Calculated properties

* KLa2PaO6 [P63/mmc]: r2SCAN total magnetic moment per atom 0.00 Bohr magnetons per atom
* LiPd [P6̄m2]: r2SCAN D(E_F) 0.271 per eV per atom
* wurtzite-derived ZnTiN₂: r2SCAN calculated density 4.90 g/cm^3, crystal binding energy relative to isolated atoms 5.00 eV per atom
* K₂TiH₆ [P6̄2m]: r2SCAN+rVV10 field-gradient asymmetry (V_xx − V_yy)/V_zz at the K nucleus 0.00, C_Q(³⁹K) 5.01 MHz
* AlRhO3 [P63/mmc], temperature: 300, grain: 20: Boltzmann equation in PBEsol mean κ_L at 300 K (BTE, PBEsol) 100.72 W/m·K, directionally averaged κ_L at 300 K for 20 nm grains from the PBEsol phonon BTE 19.14 W/m·K
* KMgBr3 [P63/mmc]: r2SCAN electronic dielectric constant 2.89
* Na₂Zn(OH)₄ [P2₁/c]: r2SCAN calculated minimum direct band gap 3.95 eV
* Rb₂LuInF₆ [I4/m]: r2SCAN+rVV10 formation energy per atom -3.29 eV per atom
* NaAuZn2 [Fm-3m]: r2SCAN, for the best-conducting or the mean polarisation lowest plasmon energy for the most conductive or the average polarisation 9.56 eV
* Ba₂HfS₄ [I4/mmm]: r2SCAN+rVV10 vertical energy spacing from the valence band edge to the next band below 0.16 eV, closest approach in energy of the next band to the lowest conduction band in the vicinity of the CBM 0.93 eV, minimum VB1–VB2 splitting over states near the VBM 0.08 eV
* KPH₂ [Imm2]: r2SCAN calculated density 1.47 g/cm^3, crystal binding energy relative to isolated atoms 2.58 eV per atom
* spinel Lu₂CdSe₄: r2SCAN+rVV10 electron effective mass m* 0.21 mₑ
* Zr₂Ni₃Pt₃ [P6̄m2]: r2SCAN total magnetic moment per atom 0.00 Bohr magnetons per atom
* Na₂Pb₂O₃ [C2]: r2SCAN formation energy per atom -1.34 eV per atom
* Rb₂NbOCl₅ [I4mm]: r2SCAN formation energy per atom -2.10 eV per atom
* CaMoAs₂ [P6₃/mmc]: r2SCAN atomic volume 20.2 Å3/atom
* AlTaO₄ [I4₁md]: r2SCAN maximum thickness-mode coupling k_t² for longitudinal bulk acoustic waves 1.3 %, highest longitudinal piezoelectric charge constant 2.5 pC/N, piezoelectric coefficient e_33 along the direction of its maximum 1.05 C m⁻², largest thin-film transverse piezoelectric coefficient e31,f 0.41 C m⁻², maximum longitudinal piezoelectric voltage coefficient 15.1 mV m/N, (e31,f²/ε)_max 0.7 GPa
* 2H-CuFeO₂: r2SCAN+U calculated minimum direct band gap 0.93 eV
* KCaBO₃ [C2/m]: r2SCAN electronic dielectric constant 2.75, minimum optical vibrational frequency 85 1/cm, frequency of the highest optical mode at the Γ point (LO–TO splitting included) 1331 1/cm, polar coupling factor 1/ε(∞) − 1/ε(0) 0.247
* CsLiZnS₂ [I4̄m2]: r2SCAN+rVV10 calculated density 3.96 g/cm^3, energy relative to the most stable decomposition products -46 meV atom⁻¹, crystal binding energy relative to isolated atoms 3.40 eV per atom
* C₃N₄ [Cmcm]: r2SCAN+rVV10 formation energy per atom 0.26 eV per atom
* Tl₂SnAs₂Se₆ [P3̄]: r2SCAN+rVV10 total magnetic moment per atom 0.00 Bohr magnetons per atom
* SnS₂ [Pnnm]: r2SCAN+rVV10 total magnetic moment per atom 0.00 Bohr magnetons per atom
* BeAl₃ThO₃(BO₃)₃ [R32]: r2SCAN modulus of rigidity (G) 57 GPa, Young modulus 156 GPa
* NaCrSe [P4/nmm]: r2SCAN+rVV10 maximum magnetic moment on an individual atom 3.71 μ_B, volume magnetization μ_0M 0.00 T, energy gain of the FM state over the most stable alternative spin configuration -563 meV per magnetic atom
* BaSrBe4N4 [P4/m]: r2SCAN atomic volume 12.8 Å3/atom
* LiMgAlO₃ [C2/m]: HSE06 calculated E_g 7.72 eV
* PbBiSe2 [R-3m]: r2SCAN atomic volume 28.7 Å3/atom
* Nb₅Pd₄As₄ [I4/m]: r2SCAN total magnetic moment per atom 0.00 Bohr magnetons per atom
* CdTiO3 [Pnma]: r2SCAN calculated density 6.30 g/cm^3, energy relative to the most stable decomposition products 27 meV atom⁻¹, crystal binding energy relative to isolated atoms 5.38 eV per atom; vs measured: density = 6.5 g/cm³ (orthorhombic, 298 K)
* ZnBe₂(BO₃)₂ [P1̄]: r2SCAN+rVV10 total magnetic moment per atom 0.00 Bohr magnetons per atom
* KY(CO3)F2 [R3m]: r2SCAN formation energy per atom -2.88 eV per atom